Simulation summary

| formula | symmetry | case | functional | ΔE_f [eV] |
|---|---|---|---|---|
| SnPb4S3Te2 | Cm | neutral Pb vacancy defect (site 1 of 4), 30-atom cell, from the pure elements | DFT (LDA) | 1.58 |